Crystal, Symmetry, System, Functional, Result
InAlS3, R-3, "Cd-for-In substitution (Cd_In), dopant: Cd, 25%", vdW-DF-cx, computed widest gap near the Fermi level 1.258 eV; computed gap between filled and empty levels 0.000 eV
diamond cubic Si, Fd-3m, "(111) surface, 12.6 Å film, hydrogen-capped", PBEsol, electron affinity 3.88 eV
(010)-oriented CoNiGe2 surface, Pmc21, thickness t = 5.9 Å, PBE, surface energy 1.80 J/m²
ordered GaS0.25Se0.75, Cm, -, GLLB-SC, electron effective mass 0.19 electron masses